We ran PBE0 on InAl3As3P [Amm2] (shear strain of +4.5% between the [100] and [001] directions) and found that its E_onset (α = 10 μm⁻¹) is 3.653 eV, its reflectivity R(λ = 589 nm) is 24.17 %, its refractive index at 589 nm is 2.934, its extinction coefficient k at 589 nm is 0.000, its refractive index at 193 nm is 2.114 and its extinction coefficient k at 193 nm is 3.004.
We ran PBEsol on orthorhombic zinc silicon nitride and found that its E_onset (α = 10 μm⁻¹) is 4.793 eV, its reflectivity R(λ = 589 nm) is 16.45 %, its refractive index at 589 nm is 2.365, its extinction coefficient k at 589 nm is 0.000, its refractive index at 193 nm is 2.893 and its extinction coefficient k at 193 nm is 1.296. In experiments on ZnSiN2 (Pna21), the refractive index is 2.18 (film, at 676.4 nm, in the basal plane, TM guided mode, assumed to be n_y).
When ThRhAs [F-43m] is calculated with HSE06, the E_onset (α = 10 μm⁻¹) is 1.832 eV, the reflectivity R(λ = 589 nm) is 52.83 %, the refractive index at 589 nm is 5.586, the extinction coefficient k at 589 nm is 1.999, the refractive index at 193 nm is 1.974 and the extinction coefficient k at 193 nm is 2.785.
When Ba2Sc2O5 [Pbam] (P = 2 GPa) is calculated with r²SCAN, the E_onset (α = 10 μm⁻¹) is 4.821 eV, the reflectivity R(λ = 589 nm) is 12.76 %, the refractive index at 589 nm is 2.111, the extinction coefficient k at 589 nm is 0.000, the refractive index at 193 nm is 2.416 and the extinction coefficient k at 193 nm is 1.171.
We ran HSE06 on CsMg3ZnPAs2 [Pmm2] (-1.5% biaxial strain parallel to (010), zero out-of-plane strain) and found that its E_onset (α = 10 μm⁻¹) is 3.005 eV, its reflectivity R(λ = 589 nm) is 25.54 %, its refractive index at 589 nm is 3.040, its extinction coefficient k at 589 nm is 0.090, its refractive index at 193 nm is 1.349 and its extinction coefficient k at 193 nm is 2.225.
We ran r²SCAN on BaCuNiF6 [C2] and found that its E_onset (α = 10 μm⁻¹) is 5.950 eV, its reflectivity R(λ = 589 nm) is 4.289 %, its refractive index at 589 nm is 1.522, its extinction coefficient k at 589 nm is 0.000, its refractive index at 193 nm is 1.595 and its extinction coefficient k at 193 nm is 0.328.
We ran MGGAC on BaBF5 [Pmn21] and found that its E_onset (α = 10 μm⁻¹) is 9.777 eV, its reflectivity R(λ = 589 nm) is 3.300 %, its refractive index at 589 nm is 1.444, its extinction coefficient k at 589 nm is 0.000, its refractive index at 193 nm is 1.518 and its extinction coefficient k at 193 nm is 0.000.
When Al2Ga2Sb3As [P3m1] is calculated with TASK, the E_onset (α = 10 μm⁻¹) is 2.665 eV, the reflectivity R(λ = 589 nm) is 29.92 %, the refractive index at 589 nm is 3.406, the extinction coefficient k at 589 nm is 0.168, the refractive index at 193 nm is 1.369 and the extinction coefficient k at 193 nm is 2.712.
When Na2MgIBr3 [Immm] (P = 1.5 GPa) is calculated with r²SCAN, the E_onset (α = 10 μm⁻¹) is 5.336 eV, the reflectivity R(λ = 589 nm) is 8.519 %, the refractive index at 589 nm is 1.824, the extinction coefficient k at 589 nm is 0.000, the refractive index at 193 nm is 2.464 and the extinction coefficient k at 193 nm is 0.505.
We ran HSE06 on Pd3ZnO6 [Cmmm] (ε_[010] = -1%, uniaxial) and found that its E_onset (α = 10 μm⁻¹) is 2.691 eV, its reflectivity R(λ = 589 nm) is 28.84 %, its refractive index at 589 nm is 3.292, its extinction coefficient k at 589 nm is 0.288, its refractive index at 193 nm is 1.824 and its extinction coefficient k at 193 nm is 1.320.
When zinc silicon phosphide (ZnSiP2) [Pna21] (ε_[100] = -0.75%, uniaxial) is calculated with HSE06, the E_onset (α = 10 μm⁻¹) is 3.487 eV, the reflectivity R(λ = 589 nm) is 26.46 %, the refractive index at 589 nm is 3.119, the extinction coefficient k at 589 nm is 0.000, the refractive index at 193 nm is 2.214 and the extinction coefficient k at 193 nm is 2.687. Experiment gives unstrained ZnSiP2 (I-42d) a refractive index of 3.31 (at 600 nm, in the basal plane, 300 K).
When Rb2AgYF6 [Fm-3m] (on the lattice of Rb2KYF6) is calculated with PBEsol, the E_onset (α = 10 μm⁻¹) is 5.631 eV, the reflectivity R(λ = 589 nm) is 4.652 %, the refractive index at 589 nm is 1.550, the extinction coefficient k at 589 nm is 0.000, the refractive index at 193 nm is 1.850 and the extinction coefficient k at 193 nm is 0.221.
We ran evGW0@r²SCAN on aluminum tetraoxycarbide (Al4CO4) [Cmc21] and found that its E_onset (α = 10 μm⁻¹) is 7.142 eV, its reflectivity R(λ = 589 nm) is 6.575 %, its refractive index at 589 nm is 1.690, its extinction coefficient k at 589 nm is 0.000, its refractive index at 193 nm is 1.980 and its extinction coefficient k at 193 nm is 0.002. In the lab, Al4CO4 (orthorhombic) shows a refractive index of 1.985 (at 589 nm, least principal value).
We ran evGW0@r²SCAN on BaSrAl4Se4Te4 [C222] and found that its E_onset (α = 10 μm⁻¹) is 4.457 eV, its reflectivity R(λ = 589 nm) is 16.29 %, its refractive index at 589 nm is 2.353, its extinction coefficient k at 589 nm is 0.000, its refractive index at 193 nm is 2.815 and its extinction coefficient k at 193 nm is 2.011.
When hexagonal WSi2 [P6222] (-1% uniaxial strain along [0001]) is calculated with SCAN, the E_onset (α = 10 μm⁻¹) is 1.387 eV, the reflectivity R(λ = 589 nm) is 54.04 %, the refractive index at 589 nm is 5.833, the extinction coefficient k at 589 nm is 2.018, the refractive index at 193 nm is 2.554 and the extinction coefficient k at 193 nm is 3.649. Experiment gives unstrained WSi2 (C11b, I4/mmm) a refractive index of 3.369 (single crystal, at 400 nm, along c, reflectivity and ellipsometry).
We ran TPSSh on wurtzite gallium arsenide (shear strain of +3.6% between the [0001] and [1-100] directions) and found that its E_onset (α = 10 μm⁻¹) is 2.571 eV, its reflectivity R(λ = 589 nm) is 33.08 %, its refractive index at 589 nm is 3.696, its extinction coefficient k at 589 nm is 0.199, its refractive index at 193 nm is 1.553 and its extinction coefficient k at 193 nm is 2.948. In experiments on unstrained GaAs (F-43m), the refractive index is 3.5.
When magnesium telluride (MgTe) [F-43m] (-4.5% uniaxial deformation along [111], cell otherwise fixed) is calculated with revPBE0, the E_onset (α = 10 μm⁻¹) is 5.061 eV, the reflectivity R(λ = 589 nm) is 14.80 %, the refractive index at 589 nm is 2.250, the extinction coefficient k at 589 nm is 0.000, the refractive index at 193 nm is 2.494 and the extinction coefficient k at 193 nm is 2.707.
We ran r²SCAN on GaAlSTeSe [P1] (-0.5% biaxial strain in the (100) plane) and found that its E_onset (α = 10 μm⁻¹) is 2.907 eV, its reflectivity R(λ = 589 nm) is 23.30 %, its refractive index at 589 nm is 2.867, its extinction coefficient k at 589 nm is 0.000, its refractive index at 193 nm is 1.993 and its extinction coefficient k at 193 nm is 2.194.
When Mg5HgS4Se2 [P3m1] (-3% isotropic strain within the (11-20) plane) is calculated with MGGAC, the E_onset (α = 10 μm⁻¹) is 4.274 eV, the reflectivity R(λ = 589 nm) is 13.99 %, the refractive index at 589 nm is 2.195, the extinction coefficient k at 589 nm is 0.002, the refractive index at 193 nm is 2.863 and the extinction coefficient k at 193 nm is 0.790.
We ran DD-r²SCANH on K2TiBr4I2 [C2/m] and found that its E_onset (α = 10 μm⁻¹) is 3.304 eV, its reflectivity R(λ = 589 nm) is 12.40 %, its refractive index at 589 nm is 2.087, its extinction coefficient k at 589 nm is 0.000, its refractive index at 193 nm is 1.664 and its extinction coefficient k at 193 nm is 0.266.
When beta-mercury sulfide is calculated with mBJ, the E_onset (α = 10 μm⁻¹) is 2.221 eV, the reflectivity R(λ = 589 nm) is 21.41 %, the refractive index at 589 nm is 2.642, the extinction coefficient k at 589 nm is 0.428, the refractive index at 193 nm is 2.453 and the extinction coefficient k at 193 nm is 0.806. As measured, HgS (F-43m) has a refractive index of 3.37 (at 589 nm, cation coordination 4, mean if anisotropic).
When Ca3In2O6 [I4/mmm] (at 3 GPa) is calculated with r²SCAN-L, the E_onset (α = 10 μm⁻¹) is 4.139 eV, the reflectivity R(λ = 589 nm) is 13.71 %, the refractive index at 589 nm is 2.176, the extinction coefficient k at 589 nm is 0.004, the refractive index at 193 nm is 2.351 and the extinction coefficient k at 193 nm is 1.171.
When CsK2TlCl4 [P2/m] (+1% isotropic strain within the (010) plane) is calculated with HSE06, the E_onset (α = 10 μm⁻¹) is 5.313 eV, the reflectivity R(λ = 589 nm) is 6.730 %, the refractive index at 589 nm is 1.701, the extinction coefficient k at 589 nm is 0.000, the refractive index at 193 nm is 2.008 and the extinction coefficient k at 193 nm is 0.861.
When CsNbN2 [Fd-3m] is calculated with LDA, the E_onset (α = 10 μm⁻¹) is 1.879 eV, the reflectivity R(λ = 589 nm) is 36.66 %, the refractive index at 589 nm is 3.697, the extinction coefficient k at 589 nm is 1.134, the refractive index at 193 nm is 2.185 and the extinction coefficient k at 193 nm is 1.136.